Calculated properties

We ran r2SCAN+rVV10 on the band of the Si-H stretch of SiH bonded to three Si (2 modes per cell) at the reacting site before the step SiH2Cl2(g) → SiH2Cl* + Cl* (at two bonded surface atoms (bare Ge and bare Ge)) on Si(110) with adsorbed H covering the rest of the surface (slab model with a cell area of 1.3 nm²) (remark: not checked against measurements; this method's intensities are noisy on Si and Ge, and weak ones by twofold or more) and found that its per-cell infrared absorption intensity for light polarized normal to the surface is 24 km/mol. When the band of the skeletal bend at CH bonded to two C (the 2nd highest in wavenumber of 3 such; one mode per cell) at the reacting site after the step O-H* + SiPh(OMe)3 → O-SiPh(OMe)2* + MeOH on a-SiO2 terminated by OH at an areal density of 4.1 nm⁻² (slab model with a cell area of 1.5 nm²) is calculated with rev-vdW-DF2 (remark: not checked against measurements; one small patch, and a learned potential made the glass; the product may have lower forms), the per-cell infrared absorption intensity for light polarized normal to the surface is 0.1 km/mol.